First-principles data

bcc elemental tantalum, diffusion of Ta-site Nb via Ta vacancies, path: the lowest for long-range travel by DFT-r2SCAN → migration barrier 0.79 eV
amorphous In-Ga-Zn-O (In:Ga:Zn = 4:2:3), Ga atom (bonded to 5 O; 3.71 Å from the defect) at an O vacancy holding one H (charge -1; as H on metal; the missing O was bonded to 2 In and 2 Zn; nearest metals In at 1.7 Å, In at 2.1 Å, Zn at 2.3 Å, Zn at 2.3 Å and In at 3.2 Å) by DFT-r2SCAN (remark: not checked against measurements; a learned potential made the glass; metals trap two of the electrons, and in HSE06 such forms are almost never as stable as charge +1; without the cell's charged background, about 0.2 eV higher per unit of positive charge; with the core hole its sign may differ) → initial-state Ga 1s binding-energy shift (relative to its element's mean in the defect-free film) 0.13 eV, initial-state Ga 1s binding-energy shift (relative to the same atom without the defect) 0.11 eV
gas-phase insertion reaction of SiF₂ with SiCl(CH₃)₃ giving CH₃Si(CH₃)₂SiClF₂ by PW6B95-D3(BJ)//ωB97X-D3(BJ) (remark: the same calculation in ωB97M-V missed its lab check on activation energies) → activation enthalpy at 298 K (from separated reactants, singlet path) 56.7 kJ/mol
single interstitial Rh atom in a-La₂Si₂O₇, +2 charge state, Fermi level at the middle of the gap, averaged over supercells using the most stable site in each by DD-PBE0 on r²SCAN geometries (remark: not checked against measurements; a learned potential made the glass; the glass settled further in some cells) → solution energy (against a free Rh atom) -2.57 eV
Ta2C (P-3m1), interstitial Cl, most stable site, Cl taken from Cl2 gas by RPBE on rescaled r²SCAN geometries (remark: not checked against measurements; the lowest interstitial has a host atom off its site, which may take a high barrier to reach; in the undisturbed crystal it would dissolve less, bind to vacancies more strongly and perhaps move faster) → solution energy (without zero-point energy) 4.82 eV, solution energy (with zero-point energy from r2SCAN) 4.87 eV
Si-F cleavage by OH⁻(aq) in Si(OH)₃-F, 2 added explicit waters, c(etchant) = 1 mol/L, along the associative path by r²SCAN-D4/SMD//B3LYP-D4 (remark: this method missed its lab check) → Gibbs energy of the reactant complex relative to the separated reactants (25 °C) -36.8 kJ/mol, Gibbs energy of the first transition state relative to the separated reactants (Si-O forms and H transfer, 25 °C) 8.5 kJ/mol, Gibbs energy of the intermediate relative to the separated reactants (adduct, 25 °C) -30.9 kJ/mol, Gibbs energy of the second transition state relative to the separated reactants (Si-F breaks, 25 °C) -25.6 kJ/mol, Gibbs energy of the product complex relative to the separated reactants (25 °C) -53.1 kJ/mol
baddeleyite-type hafnium(IV) oxide, Sr on the Hf site adjacent to an O monovacancy (SrHf–VO), 3-fold Hf-coordinated O site, mean distance 2.08 Å, total magnetic moment 0 μB for q = +2 and 1 μB for q = +1, metastable configuration for q = +2 by HISS (remark: may be a broken-symmetry spin state; one charge is never the lowest (negative U)) → mass-weighted displacement ΔQ between the charge states (+2/+1) 6.06 amu^½ Å, largest displacement of an atom between the charge states (+2/+1) 0.27 Å
amorphous ternary oxide containing gallium and zinc in a mole ratio of 5 to 1, Zn atom (bonded to 4 O; 2.82 Å from the defect) at interstitial H (charge -1; as H on metal; nearest metals Zn at 1.7 Å, Ga at 1.7 Å, Zn at 2.8 Å, Ga at 3.1 Å and Ga at 3.1 Å) by DFT-r2SCAN (remark: such values missed their lab check; a learned potential made the glass; usually not the lowest form at this charge) → quadrupole coupling C_Q of ⁶⁷Zn -17.0 MHz, field-gradient asymmetry η 0.70
amorphous In-Ga-Zn-O (In:Ga:Zn = 1:3:6), H atom (neighbours Ga at 1.60 Å (which has 4 O), Zn at 1.84 Å (4 O); nearest O at 2.32 and 2.49 Å) at an O vacancy with one H 3.7 Å away (charge -1; as H on metal; the missing O was bonded to 1 Ga and 3 Zn; the metals nearest to the vacant site are Ga at 1.3 Å, Ga at 1.7 Å, Zn at 2.3 Å, Zn at 3.3 Å and Zn at 3.4 Å) by DFT-r2SCAN (remark: such values missed their lab check, which had only other elements; a learned potential made the glass; metals trap two of the electrons, and in HSE06 such forms are almost never as stable as charge +1) → quadrupole coupling C_Q of ²H 0.058 MHz, field-gradient asymmetry η 0.56
reaction Ru(acac)3(g) + Al(CH3)3(g) → RuAl(s) + Hacac(g) + 2 CH3CCC(CH3)O(g) + 3/2 HCHO(g) + 3/2 CH4(g) + 1/2 H2O(g), Hacac: acetylacetone (enol), acac: acetylacetonate by ωB97M(2) with measured sublimation enthalpies and rev-vdW-DF2's formation energy of the solid (remark: the same calculation in ωB97M-V missed its lab check) → reaction enthalpy at 298 K 3.17 eV
surface-bound atomic nitrogen on copper (111), 5.9 N/nm² adlayer (3 per cell), weakest-bound atom in its most stable position, in the presence of the other adatoms by rev-vdW-DF2 (remark: this atom moved to a lower site on the surface, so it may no longer be the most weakly bound; metastable, as a structure with two adatoms bonded lies lower) → vibrational frequency of N in the fixed host (lowest of three modes) 359 cm⁻¹, vibrational frequency of N in the fixed host (middle of three modes) 473 cm⁻¹, vibrational frequency of N in the fixed host (highest of three modes) 631 cm⁻¹
amorphous ternary oxide containing gallium and zinc in a mole ratio of 1 to 1, O atom (bonded to 2 Ga and 2 Zn; 2.77 Å from the defect) at an O vacancy with one H 4.0 Å away (charge -1; as H on metal; the missing O was bonded to 2 Ga and 2 Zn; the metals nearest to the vacant site are Ga at 1.3 Å, Zn at 1.8 Å, Zn at 2.1 Å, Zn at 3.2 Å and Zn at 3.4 Å) by HSE06 on r²SCAN geometries (remark: such values missed their lab check; a learned potential made the glass; metals trap two of the electrons) → quadrupole coupling C_Q of ¹⁷O -3.25 MHz
dimerized Si(100)-(2×1) slab with one Si–NH₂ and one Si–H bond per dimer (all Si–NH₂ on the same side of the row), band of the rock of CH3 bonded to N (mixed with the rock of CH3 bonded to C; rock of CH2 bonded to C and N; the higher in wavenumber of 2 such; 3 modes per cell) at the reacting site after the step N-H* + Hf(NEtMe)4 → N-Hf(NEtMe)3* + HNEtMe, 1.2 nm² surface cell by DFT-PBEsol (remark: not checked against measurements; the product may have lower forms) → infrared intensity (per cell, field normal to the surface) 7.3 km/mol
a bilayer of GaSe-type Ga2SeTe (Te-Ga-Ga-Se from the bottom) on GaSe-type Ga2SeTe (Se-Ga-Ga-Te from the bottom) in AbbA BaaB stacking, sites lettered from the bottom, anions in capitals by DFT (LDA) (remark: not checked against measurements) → computed band gap 1.01 eV
atomic I coadsorbed with a pre-existing F adlayer (14.8 atoms nm⁻²) on Si-terminated Mo₃Si(110), supercell area of 1.35 nm² by rev-vdW-DF2 (remark: this method missed its lab check on clean surfaces; the surface itself rearranges; the layer has a lower arrangement that the search missed; may include a further rebuilding of the surface) → adsorption energy (negative if bound) -2.17 eV
α-cristobalite SiO2(101) with 4.9 single silanols per nm², reaction O-Sn(iPr)(NMe2)2* + NH3 → O-Sn(iPr)(NH2)(NMe2)* + HNMe2 (co-reactant's ligand exchange; following O-H* + Sn(iPr)(NMe2)3 → O-Sn(iPr)(NMe2)2* + HNMe2; the grafted Sn is bonded to one O of the surface), 1.63 nm² cell by r²SCAN+rVV10 (remark: the saddle covers only part of the step) → zero-point correction to the activation barrier (from the adsorbed state) -0.04 eV, zero-point correction to the transition-state energy (relative to the separated reactants) 0.06 eV
OOH adsorbed on Ru(0001) precovered with 5.9 Cl per nm², 1.02 nm² cell by r²SCAN+rVV10//rev-vdW-DF2 (remark: the same calculation in rev-vdW-DF2 missed its lab check on clean surfaces; an adsorbed state may be short-lived) → formation energy (against H2O(g) and H2(g)) 3.33 eV
cubic scandium sesquioxide (Ia3̄, no. 206), H interstitial (Hᵢ), M_tot = 0 μ_B at q = +1, M_tot = 1 μ_B at q = 0 by DFT-r2SCAN (remark: one charge is never the lowest (negative U); one vibration describes it poorly; from an extrapolated curve; such barriers missed their lab check, and real ones can be far lower) → classical capture barrier from the configuration-coordinate curves (electron capture at charge +1) 1.10 eV, Marcus capture barrier (electron capture at charge +1) 0.94 eV, Marcus capture barrier (hole capture at charge 0) 0.02 eV
F-terminated bixbyite In₂O₃(111) (10.1 F nm⁻²), etch step HF(g) → F (on 1 In) + H (on 1 O) (HF splitting its H-F bond, starting over In and O), 1.78 nm² supercell by r²SCAN+rVV10 (remark: the surface has many forms, and lower ones may exist) → Bader charge of the reacting In atom at the transition state 2.06 e, Bader charge of the reacting O atom at the transition state -1.27 e, Bader charge of the reacting F atom at the transition state -0.73 e, Bader charge of the reacting H atom at the transition state 0.69 e
HCOO adsorbate on the Mo(321) slab with a pre-existing adlayer of 2.4 Cp rings/nm², supercell area of 1.67 nm² by rev-vdW-DF2 (remark: this method missed its lab check on clean surfaces; the layer has a lower arrangement that the search missed; the clean surface's cell may differ in width) → change in adsorption energy from the clean surface (positive if weaker) 0.15 eV
the reaction Si2Cl6* → 2 SiCl3* on Si-terminated tetragonal MoSi2(112) precovered with 3.0 (Cp) per nm², 1.65 nm² cell by r²SCAN+rVV10//rev-vdW-DF2 (remark: the same calculation in rev-vdW-DF2 missed its lab check on clean surfaces' barriers; the surface itself rearranges; the layer rearranges into a higher form than its reference, and a lower one may exist; the search may have missed a lower arrangement of the layer; DFT didn't follow the whole path; further bonds break past the saddle) → activation barrier from the adsorbed reactant 2.38 eV, energy of the transition state relative to the gas-phase reactant 1.75 eV
bare bixbyite Y2O3(111), reaction Y* + 3 CF3COOH(g) → Y vacancy holding 3 H + Y(CF3COO)3(g) at a top Y atom (originally bonded to 5 O), 1.94 nm² cell by rev-vdW-DF2//r²SCAN+rVV10 (remark: r2SCAN+rVV10 missed its lab check on which materials etch) → overall reaction energy per atom removed -0.85 eV
defective α-AlF₃(011̄2) surface with one AlF₃ added as an ad-unit, ligand transfer F* + B(CH3)3 → CH3* + BF(CH3)2, which hands CH3 to the added Al atom (originally bonded to 5 F), 1.92 nm² supercell by rev-vdW-DF2//r²SCAN+rVV10 (remark: r2SCAN+rVV10 missed its lab check on barriers; a higher saddle may lie on the way; the saddle covers only a later part of the step; the saddle covers only part of the step) → reverse barrier (from the adsorbed products) 0.68 eV
clean (001) face of TiSi₂ in the C54 structure, C atom (bonded to O and S, and to Si and Ti of the surface) of intact adsorbed COS, adsorbed at an areal density of 0.64/nm² by RPBE ΔSCF on r²SCAN+rVV10 geometries (remark: its lab check passed, but had no case like this; the thin slab distorts; the surface is metastable, as it has a lower form; partly dissociated, with a bond stretched by over 18%) → core-level C 1s binding energy (from the Fermi level, calibrated to one measured line) 285.03 eV
4H-SiC(0001), with one OH on each top Si atom, ordered monolayer of the aminosilane C10H16F9NSi (O-H* + R-SiMe2(NMe2) → O-SiMe2R* + HNMe2, R = 1H,1H,2H,2H-perfluorohexyl), 2.04 molecules per nm², 1 per cell by optB88-vdW on rev-vdW-DF2 geometries (remark: this kind of calculation missed its lab check; on the hexagonally stacked one of this polytype's two terraces; such changes were mostly too negative; the uncoated slab has two close forms, which differ in work function) → change in work function on coating (the step in the vacuum level, with no band bending) 0.52 eV
HfSiO4 (I41/amd), Ru on Si's site by r²SCAN with HSE06 band edges (remark: less sure for a partly filled d or f shell; a charge may not be stable; the carriers may be the host's own; the host's gap may be too narrow) → transition level above valence band (+3/+2) 0.21 eV, transition level below conduction band (+3/+2) 7.04 eV
ZnEt2 adsorbed on hydroxylated α-Al2O3(1-102), with 4.1 terminal OH and 4.1 bridging OH per nm², 0.82 intact molecules per nm² by ωB97M-V//r²SCAN+rVV10 (remark: not checked against measurements) → adsorption energy (negative if bound) -1.51 eV
hexagonal lanthanum sesquioxide (P3̄m1, no. 164), Cu on the La site (CuLa), M_tot = 1 μ_B at q = -1, M_tot = 0 μ_B at q = -2 by DD-r²SCAN (remark: it has rearranged away from the named sites; one vibration describes it poorly; the host also self-traps holes; such barriers missed their lab check, and real ones can be far lower) → classical capture barrier from the configuration-coordinate curves (hole capture at charge -2) 0.99 eV, Marcus capture barrier (hole capture at charge -2) 0.20 eV
amorphous ternary oxide containing indium and gallium in a mole ratio of 3 to 1, O atom (bonded to 3 In and 1 Ga at 1.81 to 2.62 Å), sample 5, generated by quenching, no defect introduced by r²SCAN with semicore states (remark: such values missed their lab check; a learned potential made the glass; the sign means little, as η is near 1) → quadrupole coupling C_Q of ¹⁷O -2.74 MHz
amorphous HfO2 on amorphous InGaZnO4, O atom (bonded to 1 Ga at 1.84 Å and 2 In at 2.12 to 2.17 Å; 5.5 Å from the defect's centre; 3.4 Å into the amorphous InGaZnO4 from the other interface) at an O vacancy (charge 0; 6.5 Å into the amorphous InGaZnO4 from the interface) in a stack by HSE06 ΔSCF (remark: atoms' shifts narrowly missed their lab check; one small model of the interface) → core-level O 1s binding-energy shift (relative to the mean line inside the amorphous InGaZnO4 without the defect) -0.03 eV
amorphous ternary oxide containing indium and gallium in a mole ratio of 2 to 1, O atom (bonded to 1 In and 3 Ga at 1.89 to 2.16 Å), sample 4, generated by quenching, no defect introduced by r²SCAN with semicore states (remark: such values missed their lab check; a learned potential made the glass) → quadrupole coupling C_Q of ¹⁷O 2.68 MHz
amorphous ternary oxide containing indium and zinc in a mole ratio of 1 to 2, Zn atom (with a share of the trapped electrons; neighbours O at 1.96, 1.99 and 2.08 Å; nearest metal Zn at 2.44 Å; 1.65 Å from the defect) at an O vacancy (charge 0; the missing O was bonded to 3 Zn; nearest metals Zn at 1.5 Å, Zn at 1.7 Å, Zn at 1.7 Å, Zn at 2.9 Å and Zn at 3.2 Å) by LAK ΔSCF on r²SCAN geometries (remark: not checked against measurements; a learned potential made the glass) → core-level Zn 2p binding-energy shift (relative to its element's mean in the defect-free film) 0.06 eV